Calculated properties

At the HSE06+D3(BJ)//r2SCAN+rVV10 level, Bi_4/CH₃–Si(111) (one CH₃ on each top-layer Si atom) (lowest-energy isomer identified, without surface reaction) (remark: the same calculation in r2SCAN+rVV10 missed its lab check) shows a binding energy per atom against isolated adatoms (positive if bound) of 1.98 eV, a binding energy per atom against free atoms (positive if bound) of 2.22 eV and an energy to split into adsorbed clusters of 2 and 2 atoms of 3.40 eV. At the r2SCAN-D4//ωB97X-D3(BJ) level, the gas-phase ion-pair formation e⁻ + ScCl3(NMe3) → ScCl3⁻ + NMe3⁺ + e⁻ (remark: not checked against measurements) shows a thermochemical threshold energy at 0 K of 7.44 eV. At the optB86b-vdW on r2SCAN geometries level, Nb on Mo's site in MoP (P-6m2) (rich limits set by the pure elements or spontaneous vacancies, ignoring other compounds) (remark: not checked against measurements) shows a solution energy (Mo-rich, Nb from bulk Nb) of -0.59 eV and a solution energy (P-rich, Nb from bulk Nb) of -1.97 eV. According to r2SCAN ΔSCF on r2SCAN+rVV10 geometries, an N atom (bonded to 2 C and Hf; accepting an H bond from O; one of 4 alike) of intact adsorbed Hf(NEt2)4 on amorphous Al2O3 with 7.2 OH per nm² (coverage 0.45 per nm²) (remark: not checked against measurements; one small patch, and a learned potential made the glass; the surface is metastable, as it has a lower form; at best metastable, as a reacted form is lower) has a core-level N 1s binding-energy shift (relative to N bonded to 2 C and Hf in gaseous Hf(NEt2)4) of -0.79 eV, an initial-state part of the N 1s shift (relative to N bonded to 2 C and Hf in gaseous Hf(NEt2)4) of -0.26 eV and a final-state (screening) part of the N 1s shift (relative to N bonded to 2 C and Hf in gaseous Hf(NEt2)4) of -0.53 eV. According to transition-state theory on rev-vdW-DF2//r2SCAN+rVV10, the reaction N2H4(g) → NH2* + NH2* (dissociative adsorption; NH2 goes to the Al atom and NH2 to the N atom) at two top atoms that face each other across a trough (bare Al and bare N) on clean AlN(101̄0) slab (calculated in a cell of 1.23 square nanometers) (remark: r2SCAN+rVV10 missed its lab check on barriers) has a log10 of the rate of crossing the barrier in s⁻¹ (from the gas at 1 Torr, per free site, 1100 °C) of 3.7, a log10 of the rate of crossing the barrier in s⁻¹ (from the gas at 1 Torr, per free site, 1350 °C) of 3.7, a log10 of the rate of crossing the barrier in s⁻¹ (from the gas at 1 Torr, per free site, 1600 °C) of 3.7, a log10 of the rate constant of crossing the barrier in s⁻¹ (from the adsorbed state, 1100 °C) of 6.6, a log10 of the rate constant of crossing the barrier in s⁻¹ (from the adsorbed state, 1350 °C) of 8.0 and a log10 of the rate constant of crossing the barrier in s⁻¹ (from the adsorbed state, 1600 °C) of 9.0. According to LAK on r2SCAN geometries, an O atom (bonded to 1 In, 1 Ga and 2 Zn; 3.31 Å from the defect) at an O vacancy holding two H (charge 0; as two H on metals; the missing O was bonded to 3 In and 1 Ga; nearest metals Ga at 1.9 Å, In at 2.3 Å, In at 2.4 Å, In at 2.8 Å and Zn at 3.3 Å) in a-InGaZnO₄ at a low density of 5.53 g/cm³ (remark: such values missed their lab check; a learned potential made the glass; includes a lasting rearrangement of the glass) has a quadrupole coupling C_Q of ¹⁷O of 3.30 MHz. According to r2SCAN+rVV10, a Ta atom (in C8H24N4Ta; bonded to 4 N, and to 3 O of the surface) of the adsorbed product of the step Ta(NMe2)5 → Ta(NMe2)4* + NMe2* on clean (101) face of TiO₂ in the anatase structure (surface concentration Γ = 0.86 nm⁻²) (remark: the product may have lower forms) has a shortest bond length Ta-N of 2.02 Å, a longest bond length Ta-N of 2.32 Å, a shortest bond length Ta-O (to the surface) of 1.96 Å, a longest bond length Ta-O (to the surface) of 2.46 Å and a height above the adsorbate-free surface's top heavy atom of 1.2 Å. According to DFT-r2SCAN, a Zn atom (bonded to 4 O; 2.45 Å from the defect) at interstitial H (charge +1; as a hydroxyl; nearest metals Zn at 2.4 Å, Zn at 2.4 Å, Zn at 2.4 Å, Zn at 2.6 Å and In at 2.7 Å) in amorphous In-Ga-Zn oxide (In:Ga:Zn = 1:1:4) (remark: not checked against measurements; a learned potential made the glass; includes a lasting rearrangement of the glass; without the cell's charged background, about 0.2 eV higher per unit of positive charge; with the core hole its sign may differ) has an initial-state Zn 1s binding-energy shift (relative to its element's mean in the defect-free film) of -0.02 eV and an initial-state Zn 1s binding-energy shift (relative to the same atom without the defect) of 0.12 eV. At the ωB97M-V//ωB97X-D3(BJ) level, the gas-phase protolysis BHBr2 + H2 → BH2Br + HBr shows a Eckart tunneling factor at the highest transition state (100 °C) of 1.6, a Eckart tunneling factor at the highest transition state (200 °C) of 1.3, a Eckart tunneling factor at the highest transition state (300 °C) of 1.2 and a Eckart tunneling factor at the highest transition state (400 °C) of 1.1. According to DFT-HSE06, an antimony vacancy defect in GaSb (M_tot = 1 μ_B at q = 0, M_tot = 0 μ_B at q = -1) (remark: one charge is never the lowest (negative U); the same atoms are lower as another defect; one vibration describes it poorly; such barriers missed their lab check, and real ones can be far lower) has a classical capture barrier from the configuration-coordinate curves (electron capture at charge 0) of 0.00 eV. According to r2SCAN molecular dynamics, one impact of a neutral 25 eV Xe atom on bare Cu(111) (incident along the normal, on a line that passes 0.71 Å from Cu at the top and 1.90 Å from Cu at the top, slab at 0 K, depths below the host's highest atom, negative above it) (remark: one trajectory, not a mean) has a kinetic energy of the projectile (at 60 fs) of 5.81 eV, a kinetic energy of the projectile (at 100.9 fs) of 0.28 eV, a kinetic energy of the projectile (at 230.2 fs) of 1.07 eV, a kinetic energy of the projectile (at 334.4 fs) of 3.39 eV, a kinetic energy of the projectile (at 391.3 fs) of 3.50 eV and a kinetic energy of the projectile (at 478.9 fs) of 3.28 eV. According to r2SCAN molecular dynamics, the recoil ejection of Ru from the surface of bare (101̄0) face of Ru (cell 0.92 nm², 0 K, top Ru atom (the highest in the slab, 8 Ru-Ru bonds to the surface) recoiling with 17.2 eV at 50° from the outward normal, azimuth random and open, single trajectory) has a magnetic moment within the Ru's atomic spheres (at 132.71 fs) of 3.09 μB, a magnetic moment within the Ru's atomic spheres (at 177.47 fs) of 3.23 μB and a magnetic moment within the Ru's atomic spheres (at 234.12 fs) of 3.26 μB. According to PBE0-D3(BJ) on r2SCAN+rVV10 geometries, the reaction Si-N + CH3OH → Si-OCH3 + H-N of one molecule with one Si-N bond in a-SiBCN containing 8 at.% H (Si₂₈B₂₄N₅₄C₈H₁₀ cell) (at one 1.77 Å bond picked for a low transition state, with the attacked Si bonded to 3 N and 1 C, and the leaving N to 1 H, 1 B and 1 Si at angles of 108° and 146° to the bond) (remark: the same calculation in r2SCAN+rVV10 missed its lab check on reaction energies; the glass is a bond-switching model; other bonds change too; this glass's gap and easiest reactions may be those of defects) has a reaction energy (from the free gas and the empty glass, negative if favourable) of -1.77 eV. At the harmonic transition-state theory on rev-vdW-DF2 level, the step in which adsorbed CH₃C and adsorbed O react to give adsorbed CH₂C and adsorbed OH on Rh(100) (remark: this method missed its lab check on barriers) shows a log10 of the forward rate constant in s⁻¹ (200 °C, per site at unit coverages) of -0.6, a log10 of the forward rate constant in s⁻¹ (300 °C, per site at unit coverages) of 1.5, a log10 of the forward rate constant in s⁻¹ (400 °C, per site at unit coverages) of 3.1 and a log10 of the backward rate constant in s⁻¹ (300 °C, per site at unit coverages) of 3.5. According to rev-vdW-DF2, an ordered monolayer of the carboxylic acid C13H10O2 (R-COOH → RCOO* + ½ H2, R = biphenyl-4-yl) on bare Ir(111) (5.24 molecules per nm², 2 per cell) (remark: this kind of calculation missed its lab check) has a monolayer thickness (from the uncoated surface's top atom to the molecules', not counting H) of 11.2 Å. At the r2SCAN+rVV10 level, the etch step *Mg + *OH + HF(g) + NH3(g) → *Mg-F + H2O(g) + NH3(g) (HF turning OH into H2O, with NH3 as the proton's relay) on hydroxylated MgO(111) with 13.1 bridging OH per nm² (computational cell spanning 0.91 nm² in the surface plane) shows a calculated gap of the thin slab with its surface states (before the step) of 3.23 eV. At the r2SCAN+rVV10 level, a free-standing (010) film of 6 cation layers cut from polar orthorhombic (Pca21) ZrO2 (polar axis c, 2×1 cell, bare, doped with 2 Y for Zr and 1 O vacancy per 54 Å² cell, dopants in the middle layers) (remark: not checked against measurements; the doped film is only metastable) shows a mean effective coordination number of Y of 7.05, a mean bond length of Y of 2.301 Å, a mean Bader charge of Y of 2.25 e, a shortest distance from Y to Y of 4.88 Å, a shortest distance from Y to O vacancy of 1.78 Å and a mean change in the bond vectors far from the dopants of 0.11 Å. According to RPBE ΔSCF on r2SCAN+rVV10 geometries, a C atom (bonded to O and 2 C, and to Pd of the surface; C-O 1.32 Å, C-C 1.46 to 1.51 Å, C-surface Pd 2.19 Å) of intact adsorbed acetylacetone (enol) on bare Pd(111) (coverage 0.95 per nm²) (remark: not checked against measurements) has a core-level C 1s binding-energy shift (relative to C bonded to O and 2 C in gaseous Hacac, 1.25, 1.43 and 1.50 Å from its heavy neighbours, after adding the adsorbate-free surface's work function) of -2.08 eV. According to BEEF-vdW on rev-vdW-DF2 geometries, an ordered monolayer of the thiol C4H10S (R-SH → RS* + ½ H2, R = butyl) on bare Al(111) (3.63 molecules per nm², 1 per cell) (remark: not checked against measurements; a thicker slab binds a little more weakly) has a reaction energy per molecule (from the uncoated surface and the gas, negative if favourable) of -1.29 eV. At the DFT-HSE06 level, Ge on C's site next to interstitial C in C (Fd-3m) (charge +1, spin 1/2, about C1 symmetry, nucleus: C with 3 C at 1.52 Å and 1 Ge at 1.81 Å, 4.12 Å from the atom with the most spin) shows an isotropic ¹³C hyperfine coupling a of 16.4 MHz, an axial ¹³C hyperfine coupling b (A∥ = a + 2b) of 3.39 MHz, a net spin on the atom (in its Voronoi cell) of 0.026 electrons, a net s spin on the atom (in its PAW sphere) of 0.003 electrons and a net p spin on the atom (in its PAW sphere) of 0.017 electrons. According to RPBE//rev-vdW-DF2, HI* + O* → OH* + I* on an Co/Si-terminated CoSi₂(110) slab (remark: not checked against measurements) has a reaction energy (each species adsorbed separately) of -0.55 eV. According to r2SCAN ΔSCF on r2SCAN+rVV10 geometries, a C atom (in CO; bonded to O, and to 4 Ta of the surface) of reacted W(CO)6 (split into C5O5W (on Ta) and CO (on Ta)) on Ta(110) (clean surface) (surface concentration Γ = 0.81 nm⁻²) (remark: its lab check passed, but had no case like this; other products may be lower) has a core-level C 1s binding energy (from the Fermi level, calibrated to one measured line) of 284.08 eV. At the DFT-r2SCAN level, a nitrogen-on-boron antisite paired with an aluminum-for-boron substitution in hexagonal BN (at the measured lattice, charge 0, atom: N with 2 B at 1.40 to 1.41 Å and 1 Al at 1.75 Å, 1.7 Å from the defect) shows a Bader charge of N (ground state) of -2.25 e and a change in the Bader charge of N (from the perfect crystal) of -0.03 e. According to DFT-r2SCAN, atomic Ga incorporated interstitially in silicon-rich a-SiN:H ([H] = 13 at.%) (charge state +1, averaged over cells) (remark: the glass is a bond-switching model) has a net spin moment (at the transition state of migration) of 0.0 μB, a distance from Ga to its nearest atom (at the transition state of migration) of 1.82 Å and a strain energy of the glass (at the transition state of migration) of 2.83 eV. According to transition-state theory on HSE06-D3(BJ)//r2SCAN+rVV10 with a CCSD(T) cluster correction, the reaction O-H* + GeCl4 + NH3 → O-GeCl3* + NH3·HCl (first ligand exchange) on hydroxylated α-cristobalite SiO₂(101) (single silanols, 4.9 OH/nm²) (calculated in a cell of 1.63 square nanometers) (remark: r2SCAN+rVV10 missed its lab check on barriers; the products lie above the transition state) has a log10 of the rate constant of crossing the barrier in s⁻¹ (from the adsorbed state, 100 °C) of 7.8, a log10 of the rate constant of crossing the barrier in s⁻¹ (from the adsorbed state, 200 °C) of 8.5, a log10 of the rate constant of crossing the barrier in s⁻¹ (from the adsorbed state, 300 °C) of 8.9 and a log10 of the rate constant of crossing the barrier in s⁻¹ (from the adsorbed state, 400 °C) of 9.2. At the r2SCAN+rVV10 level, FE Hf₀.₅Zr₀.₅O₂(111) (Pca2_1) between (111)-oriented rhodium plates with no voltage across them (6 cation planes thick, ordered alloy, fcc Rh strained to fit the film, abrupt single-domain model, polarization counted from cubic fluorite, with 1/2 O removed for each outermost cation at its top interface, polarized away from the top interface, at the interface that the polarization points toward) (remark: not checked against measurements) shows a distance from the film's outermost cations to the electrode's first plane of 2.72 Å, a buckling of the electrode's first plane of 0.19 Å, a Bader charge of the nearer half of the electrode of -1.20 e/nm², a mean Bader charge of the film's outermost O of -1.25 e and a greatest height of the film's O beyond its outermost cations of 0.76 Å. According to RPBE//rev-vdW-DF2, Mo(acac)3 on the Al-covered Mo(110) surface (Al coverage 14.3 nm⁻²) (1.75 nm² cell, acac: acetylacetonate) (remark: the same calculation in rev-vdW-DF2 missed its lab check on clean surfaces) has an adsorption energy (negative if bound) of 0.54 eV. According to DFT-r2SCAN, interstitial C near the interface of Al2O3 on 4H-SiC(0001) (5.4 Å into the 4H-SiC from interface 2, the C face, (000-1), of 4H-SiC against Al2O3, bonded to 1 C + 2 Si at charge +2, bonded to 4 Si at charge -2, Fermi level at the VBM of 4H-SiC, against graphite) (remark: one site in one model; the defect moves or rebonds away from this site; its depth differs with its charge; not checked against measurements) has a formation energy (charge -2) of 10.68 eV. According to r2SCAN+rVV10, hexafluorobutadiene adsorbed on bare θ-TaN(0001), ending in Ta (coverage 1.12 per nm², intact) (remark: the surface is metastable, as it has a lower form; at best metastable, as a reacted form is lower in r2SCAN+rVV10) has a shortest nonbonded distance from adsorbate F to surface Ta of 3.27 Å. According to DFT-PBEsol, a rhenium-for-molybdenum substitution paired with a carbon-for-sulfur substitution in 2H-MoS₂ (P6₃/mmc, hexagonal) (2H structure with measured lattice constants, Cs-symmetric defect in charge state 0) has a bond length C-Re (at the defect) of 2.013 Å. At the RPBE-D3//r2SCAN+rVV10 level, SiH₂I₂ on Si₀.₅Ge₀.₅(100) with mixed Si–Ge dimers, OH on the Si end and H on the Ge end, on alternate sides of the row (coverage 0.82 per nm², reacted: split into SiH2I (on Ge) and I (on Si), 1 I-Si bond opened) (remark: not checked against measurements; one random arrangement of the alloy; other products may be lower) shows a reactive adsorption energy from the gas (negative if exothermic) of -0.65 eV. According to rev-vdW-DF2, the reaction SiHCl2* → SiHCl* + Cl* on Si/Ti-terminated C54-TiSi2(131) (axes a < b < c) (remark: not checked against measurements) has a reaction energy (each species adsorbed separately) of -0.87 eV.